DFT results

Ba2CuPt (space group R3m, rhombohedral), (11-20) facet, 4.4 Å thick film by DFT-PBEsol -> surface energy 0.59 J/m2
RhPt2Al3 (space group P4/mmm), (110) surface, 8.2 Å film by optB88-vdW (remark: doubtful: it includes the strain energy of another functional's geometry) -> surface energy 1.45 J/m2
Au3InSbBi (space group P21/m), (001) surface, 8.8 Å film by DFT-r2SCAN (remark: doubtful: it includes the strain energy of another functional's geometry) -> surface energy 0.35 J/m2
GaGe2V5 (space group I4/mcm, tetragonal), (101) facet, 4.3 Å thick film by PET-MAD-S 1.6 (machine-learned potential) -> surface energy 2.12 J/m2
InSr4Zn (space group P4/mmm, tetragonal), (110) facet, 11.2 Å thick film by SOGGA (remark: doubtful: it includes the strain energy of another functional's geometry) -> surface energy 0.51 J/m2
Ni5Ge (space group Cmmm), (100) surface, 10.6 Å film by DFT-r2SCAN -> surface energy 2.22 J/m2
CoIn2Sc3 (space group P4/mmm, tetragonal), (110) facet, 4.5 Å thick film by r²SCAN+rVV10 -> surface energy 1.44 J/m2
CuMg4Zn (space group I422, tetragonal), (100) facet, 6.5 Å thick film by optB88-vdW (remark: doubtful: it includes the strain energy of another functional's geometry) -> surface energy 0.93 J/m2